Computed values

r²SCAN ΔSCF on r²SCAN+rVV10 geometries gives an N atom (in a molecule with no bond to the surface; bonded to 3 C; accepting an H bond from O) of intact adsorbed NEt3 on amorphous SiO2 surface with OH at an areal density of 4.1 nm⁻² (at a coverage of 0.69/nm²) (remark: its lab check passed, but had no case like this; one small patch, and a learned potential made the glass; the surface is metastable, as it has a lower form; at best metastable, as a reacted form is lower) a N 1s BE (vs. E_vac of the adsorbate-free surface, one-point calibration to experiment) of 404.83 eV.
r²SCAN ΔSCF on r²SCAN+rVV10 geometries predicts that an N atom (bonded to 2 H and C, and to Ir of the surface) of intact adsorbed aniline on bare Ir(111) (coverage 0.98 per nm²) (remark: its lab check passed, but had no case like this) has a binding energy of the N 1s photoemission line (zero at the Fermi level, calibrated using one measured line) of 400.32 eV.
r²SCAN ΔSCF on r²SCAN+rVV10 geometries predicts that a surface N atom (bonded to 2 H and Si, and to Si of the adsorbate; donating an H bond to N; level with the adsorbate-free surface's top heavy atom) beside the adsorbed product of the step N-H* + N-Si(SiCl3)Cl2* → (N)2Si(SiCl3)Cl* + HCl (earlier: Si2Cl6 binds at N-H and loses Cl as HCl; SiCl3 = trichlorosilyl) on β-Si3N4 (0001) with surface densities of 6.0 nm⁻² for NH2 and 6.0 nm⁻² for NH (at a coverage of 0.67/nm²) (remark: its lab check passed, but had no case like this; the product may have lower forms) has a N 1s BE (vs. E_vac of the adsorbate-free surface, one-point calibration to experiment) of 402.64 eV, a N 1s CLS relative to the substrate component of 2.22 eV, an initial-state contribution to the N 1s core-level shift relative to the substrate peak of 1.75 eV and a core-hole screening contribution to the N 1s BE shift relative to the substrate signal of 0.47 eV.
PBEsol ΔSCF on r²SCAN+rVV10 geometries predicts that an N atom (in C4H12NSi; bonded to 2 C and Si, and to Hf of the surface) of reacted SiMe2(NMe2)2 (split into C4H12NSi (on Hf and O) and C2H6N (on Hf)) on bare (-111) surface of monoclinic HfO2 (at a coverage of 0.76/nm²) (remark: its lab check passed, but had no case like this; other products may be lower) has a N 1s BE (vs. E_vac of the adsorbate-free surface, one-point calibration to experiment) of 404.74 eV.